Task: estimate the r²SCAN result for SrNiCu2 in R-3m.
Answer: color coordinate L* 78, CIELAB a* -1, CIE b* 1 and CIELAB chroma C* 1